Q: What does RPBE//r²SCAN+rVV10 give for the reaction Al* + 3 F* + SiCl4(g) → AlF2Cl(g) + SiFCl3(g) at the added Al atom (originally bonded to 5 F) on defective α-AlF3(01-12) surface with one AlF3 added as an ad-unit (in-plane supercell area: 1.92 nm2) (remark: r2SCAN+rVV10 missed its lab check on which materials etch)?
A: The energy change of the overall reaction per etched atom is 1.55 eV.

Q: What does rev-vdW-DF2//r²SCAN+rVV10 give for the etch reaction CoCl2(s) + C2H6(g) → CoCl(C2H5)(g) + HCl(g) of bulk CoCl2 (R-3m) (remark: only r2SCAN+rVV10 has a lab check's verdict; another spin state is close in energy)?
A: The energy change of the overall reaction per etched atom is 3.75 eV.

Q: What does ωB97M-V//r²SCAN+rVV10 give for the reaction Ga* + 3 F* + 3 CH3COOH(g) → Ga vacancy + Ga(CH3COO)3(g) + 3 HF(g) at a top Ga atom (originally bonded to 3 F and 2 O) on fluorinated β-Ga2O3(010) with 11.6 F/nm² (in-plane supercell area: 1.37 nm2) (remark: r2SCAN+rVV10 missed its lab check on which materials etch; the surface is metastable, as it has a lower form)?
A: The energy change of the overall reaction per etched atom is 4.09 eV.

Q: What does RPBE//r²SCAN+rVV10 give for the reaction Hf* + 4 Cl* + 3 C2H6(g) → Hf vacancy + HfCl(C2H5)3(g) + 3 HCl(g) at a top Hf atom (originally bonded to 4 O and 3 Cl) on chlorinated m-HfO2(-111), Cl areal density 9.2 × 10¹⁴ cm⁻² (in-plane supercell area: 1.31 nm2) (remark: r2SCAN+rVV10 missed its lab check on which materials etch; includes the strain of a crowded layer; may include a rearrangement of the surface)?
A: The energy change of the overall reaction per etched atom is 4.39 eV.

Task: estimate the RPBE//r²SCAN+rVV10 result for the reaction Al* + 3 F* + 2 SiCl4(g) → Al vacancy + AlFCl2(g) + 2 SiFCl3(g) at a top Al atom (originally bonded to 3 F and 3 O) on fluorinated α-Al2O3(0001) with 10.2 F/nm² (rebuilt surface, 1.37 nm² simulation cell) (remark: r2SCAN+rVV10 missed its lab check on which materials etch; the starting site has a lower form; the surface has many rebuilt forms, and lower ones may exist).
Answer: energy change of the overall reaction per etched atom 2.32 eV

Q: What does r²SCAN+rVV10 give for the etch reaction SnF4(s) + HNMe2(g) → SnF3(NMe2)(g) + HF(g) of bulk solid phase of SnF4 (I4/mmm)?
A: The energy change of the overall reaction per etched atom is 2.46 eV.

Task: estimate the HSE06-D3(BJ)//r²SCAN+rVV10 result for the reaction Hf* + 4 F* + 2 Hhfac(g) → HfF2(hfac)2(g) + 2 HF(g) at the added Hf atom (originally bonded to 6 F) on HfF4(100) with one added HfF4 unit (1.52 nm² cell) (remark: r2SCAN+rVV10 missed its lab check on which materials etch).
Answer: energy change of the overall reaction per etched atom 1.25 eV

Q: What does rev-vdW-DF2//r²SCAN+rVV10 give for the etch reaction NiCl2(s) + 2 THF(g) → NiCl2(THF)2(g) of bulk solid phase of NiCl2 (R-3m) (remark: only r2SCAN+rVV10 has a lab check's verdict)?
A: The energy change of the overall reaction per etched atom is 0.66 eV.

Q: What does rev-vdW-DF2//r²SCAN+rVV10 give for the reaction Zr* + 4 F* + 2 HBr(g) → Zr vacancy + ZrF2Br2(g) + 2 HF(g) at a top Zr atom (originally bonded to 6 F) on β-ZrF4(-111) (1.80 nm² cell) (remark: r2SCAN+rVV10 missed its lab check on which materials etch)?
A: The energy change of the overall reaction per etched atom is 2.48 eV.

Q: What does rev-vdW-DF2//r²SCAN+rVV10 give for the etch reaction LaF3(s) + 3 H(Me2amd)(g) → La(Me2amd)3(g) + 3 HF(g) (Me2amd = N,N'-dimethylacetamidinate) of bulk LaF3 (P-3c1) (remark: only r2SCAN+rVV10 has a lab check's verdict)?
A: The energy change of the overall reaction per etched atom is 5.77 eV.

Task: estimate the rev-vdW-DF2//r²SCAN+rVV10 result for the reaction In* + 3 F* + C2H6(g) → In vacancy + InF2(C2H5)(g) + HF(g) at a top In atom (originally bonded to 6 F) on (01-12) InF3 surface (in-plane supercell area: 1.17 nm2) (remark: r2SCAN+rVV10 missed its lab check on which materials etch).
Answer: energy change of the overall reaction per etched atom 4.64 eV

Task: estimate the HSE06-D3(BJ)//r²SCAN+rVV10 result for the etch reaction GaF3(s) + 3 HCOOH(g) → Ga(HCOO)3(g) + 3 HF(g) of bulk solid phase of GaF3 (R-3c) (remark: only r2SCAN+rVV10 has a lab check's verdict).
Answer: energy change of the overall reaction per etched atom 1.94 eV

Q: What does rev-vdW-DF2//r²SCAN+rVV10 give for the reaction Mg* + 2 F* + H2(g) → Mg vacancy + MgHF(g) + HF(g) at a top Mg atom (originally bonded to 5 F) on (110) MgF2 surface (in-plane supercell area: 1.58 nm2) (remark: r2SCAN+rVV10 missed its lab check on which materials etch)?
A: The energy change of the overall reaction per etched atom is 7.02 eV.

Q: What does ωB97M-V//r²SCAN+rVV10 give for the reaction Hf* + 4 F* + 2 HCOOH(g) → Hf vacancy + HfF2(HCOO)2(g) + 2 HF(g) at a top Hf atom (originally bonded to 6 F) on amorphous HfF4 (1.39 nm² cell) (remark: r2SCAN+rVV10 missed its lab check on which materials etch; one site of one small amorphous model)?
A: The energy change of the overall reaction per etched atom is 3.27 eV.

Task: estimate the rev-vdW-DF2//r²SCAN+rVV10 result for the reaction Zn* + 2 F* + CH3OH(g) → Zn vacancy + ZnF(OCH3)(g) + HF(g) at a top Zn atom (originally bonded to 4 F and 1 O) on fluorinated wurtzite ZnO(10-10), with 11.9 F per nm² (1.34 nm² cell) (remark: r2SCAN+rVV10 missed its lab check on which materials etch; the surface is metastable, as it has a lower form).
Answer: energy change of the overall reaction per etched atom 2.54 eV

Q: What does rev-vdW-DF2//r²SCAN+rVV10 give for the etch reaction ZnF2(s) + 2 CH3OH(g) → Zn(OCH3)2(g) + 2 HF(g) of bulk ZnF2 (P42/mnm) (remark: only r2SCAN+rVV10 has a lab check's verdict)?
A: The energy change of the overall reaction per etched atom is 2.88 eV.

Task: estimate the r²SCAN+rVV10 result for the reaction Hf* + 4 F* + 3 C2H6(g) → Hf vacancy + HfF(C2H5)3(g) + 3 HF(g) at a top Hf atom (originally bonded to already come out onto the surface, 6.3 Å from its site, and has 6 F) on fluorinated m-HfO2(-111) with 18.3 F/nm² (rebuilt surface, 1.31 nm² simulation cell) (remark: this method missed its lab check on which materials etch; the surface has many rebuilt forms, and lower ones may exist; the surface is metastable, as it has a lower form).
Answer: energy change of the overall reaction per etched atom 10.32 eV